Simulation summary

Formula, Symmetry, System, Functional, Theoretical band gap [eV]
TeCl₃, "Cm, No. 8", at 4 gigapascals, HSE06+D3, 3.63
HgZn₂S₂Se, "Imm2, No. 44", -, hybrid DFT (HSE06), 1.54
CaZn₂, "Fd-3m, No. 227", -, r2SCAN+SOC, 0.00
Ga4P2AsSb, P-42m, -, M08-HX, 3.00
HCl phase III, -, at 1 gigapascals, HSE06+D3, 7.38
WNi₄Al₃, "I4/mmm, No. 139", -, hybrid DFT (HSE06), 0.00
Sr₂Sc₂Si₂O, "I4/mmm, No. 139", in the Ca₂Sc₂Si₂O lattice, hybrid DFT (HSE06), 0.00
BaCa3SbTe2Cl, Immm, -, DFT (PBEsol), 0.47
NaLiAu2F8, C2/m, +3.6% biaxial strain in the (001) plane, evGW@r2SCAN, 8.15
HgSiN₂, "I-42d, No. 122", in the CdSiN₂ lattice, DFT (r2SCAN), 1.10
SrMg₃O₄, "Cmmm, No. 65", in the CaMg₃O₄ lattice, DD-r2SCANH, 6.93
LaNi2Si2, I4/mmm, -, TM, 0.00
V₂PdCu, "P4/mmm, No. 123", -, hybrid DFT (HSE06), 0.00
Hf2ZrCuN, P4/mmm, on the lattice of Hf2ZrAgN, HISS, 0.00
ordered In₀.₃₇₅Ga₀.₆₂₅P₀.₂₅As₀.₇₅, "R3m, No. 160", "+1.2% shear, axes [1-100] and [0001]", hybrid DFT (HSE06), 0.65
SrCr₂C₂, "I4/mmm, No. 139", -1% biaxial strain parallel to (001), DFT (PBEsol), 0.00
LiCdIrH₆, "F-43m, No. 216", -, N12, 3.30
Zr₆PtSb₂, "P-62m, No. 189", -, hybrid DFT (HSE06), 0.00
Al2SnO5, Cmcm, -, B3LYP, 5.41
Ta₂TiSnS₈, "P-1, No. 2", -, HSE06+D3(BJ), 0.00
EuCu₂Sn₂, "C2/m, No. 12", -, hybrid DFT (HSE06), 0.00
ordered PbZr₀.₅Ti₀.₅O₃, "Cm, No. 8", -, HISS, 4.44
BaAg₂SnS₂Se₂, "C2, No. 5", "+2% biaxial strain in (001), no Poisson relaxation", DFT (LDA), 0.26
LaSbAs, "P-6m2, No. 187", -, hybrid DFT (HSE06), 0.00